DFT results

AlB$_{2}$N$_{3}$ (Cm), (001) biaxial strain, ε = -2.4% by DFT (LDA) → conduction-band effective mass 0.87 m0
CdNa$_{6}$Br$_{8}$ (Fm$\bar{3}$m), at the lattice parameters of Na$_{6}$CdCl$_{8}$ by DFT-PBEsol → conduction-band effective mass 0.36 m0
Ga$_{3}$PAs$_{2}$ (Imm2) by DFT-PBEsol → conduction-band effective mass 0.05 m0
Al2B3N5 (R3m) by DFT-PBE → conduction-band effective mass 0.45 m0
NbTaNa$_{2}$O$_{6}$ (Cm) by DFT-PBE → conduction-band effective mass 0.48 m0
TiZr$_{2}$HfO$_{8}$ (I$\bar{4}$2m), [100] axis strained by +3%, remaining dimensions unchanged by mBJ → conduction-band effective mass 3.62 m0
tetragonal HfO$_{2}$ by SCAN → conduction-band effective mass 0.88 m0
AlBaBO$_{3}$F$_{2}$ (P$\bar{6}$2c), (0001) biaxial strain, ε = -1% by DFT-PBEsol → conduction-band effective mass 0.45 m0
fluorite CaF$_{2}$, (111) biaxial strain, ε = -0.5% by DFT-r2SCAN → conduction-band effective mass 0.56 m0
K3Bi (Fm-3m), at 2 GPa by DFT (LDA) → conduction-band effective mass 0.09 m0
Ba$_{3}$AsPO$_{8}$ (R3m), under uniaxial strain of +4.5% in the [0001] direction by PBEsol+D3 → conduction-band effective mass 0.48 m0
rutile TiO2 (P42/mnm), -2.4% uniaxial strain along [001] by GFN1-xTB (tight binding) → conduction-band effective mass 1.11 m0 [measured: unstrained TiO2 (anatase, I41/amd): electron mass 1 m_e (approximate)]
fluorite-type MgF$_{2}$, under uniaxial strain of -3% in the [110] direction by vdW-DF-cx → conduction-band effective mass 0.49 m0
Ge$_{5}$Si$_{9}$ (C2) by DFT-PBE → conduction-band effective mass 0.28 m0
LiNbO3-type TaLiO$_{3}$, under uniaxial strain of -0.75% in the [11$\bar{2}$0] direction by DFT-PBE → conduction-band effective mass 0.99 m0
KH$_{2}$PO$_{3}$S (Cm), (100) biaxial strain, ε = +1% by DFT-PBE → conduction-band effective mass 0.46 m0